SCAN+rVV10 gives low quartz (silica) an energy difference ΔE with respect to the I41/amd phase of -59.68 meV atom⁻¹.
MS-B86bl gives ScCrO4 (scandium chromium oxide) (space group #63) (remark: doubtful: it includes the strain energy of another functional's geometry) an energy difference ΔE with respect to the I41/amd phase of 5.87 meV atom⁻¹.